Simulation summary

compound	space group	functional	remark	mean density of states in a window of roughly ±0.4 eV centred on EF [states/eV per atom]
TaNi6In	#123	r²SCAN	doubtful: the average over energy may be far from the value at the Fermi level itself, and can even change the other way	0.440